Calculated properties

| crystal | space group | functional | result | experiment |
|---|---|---|---|---|
| RuReO4 | P2/c | PBEsol | ρ 9.54 g/cm^3; electronic density of states at the Fermi level N(EF) 0.65 per eV per atom | - |
| CaCoO(AsO4) | P-1 | r²SCAN | volume per atom 12 A^3/atom | - |
| Cs2TlFeF6 | Fm-3m | PBE | calculated min. direct gap 1.35 eV | - |
| K2Ag(SeO4)2 | C2/m | r²SCAN | formation energy -1.1 eV per atom | - |
| TaOF3 | R3m | r²SCAN+rVV10 | magnetization M 0.0 μB/atom | - |
| MnPd2N | I4/mmm | PBE | volume per atom 12 A^3/atom | - |
| Cs3As2Cl9 | P-3m1 | r²SCAN+rVV10 | formation energy -1.6 eV per atom | - |
| B3O4F | P21 | r²SCAN | magnetization M 0.0 μB/atom | - |
| EuMgPd2 | Fm-3m | PBE | largest site-resolved magnetic moment 6.58 μ_B; magnetisation μ0M 0.00 T; spin polarization ratio at the Fermi energy (absolute value) 0.0 %; lowest energy among non-FM spin configurations, referenced to FM -4 meV per magnetic atom | - |
| CsZrTe2 | P63/mmc | r²SCAN | shear elastic modulus 19 GPa; Young's modulus (Y) 47 GPa | - |
| MgSO4 | F-43m | PBE | ρ 1.64 g/cm^3; decomposition energy (negative if stable) 24 meV atom⁻¹; E_coh per atom 4.74 eV per atom | MgSO4 (phase not stated): density = 2.96 g/cm³, cohesive energy = 4.668 eV per atom (from formation enthalpy) |
| BaNiC2 | Cmcm | r²SCAN+rVV10 | bulk modulus B0 100 GPa | - |